Simulation summary

With DFT-HSE06, we obtain for a neutral interstitial nitrogen atom (N$_{\mathrm{i}}$) in hexagonal Ti$_3$VC$_2$ (space group No. 194) (cell size N$_{atoms}$ = 48) (remark: doubtful: the cells may differ in a second way, such as a distortion that only some of them made, so their differences needn't come from the stated change) a density of electronic states g(E) within roughly 0.4 eV on either side of the Fermi level of 0.413 states/eV per atom.
Calculations on a (11-20) slab of hexagonal La$_2$Ni$_2$GeSi (space group No. 187) (6.1 Å thick film) with DFT-r2SCAN yield a surface energy per unit area of 1.39 J m-2.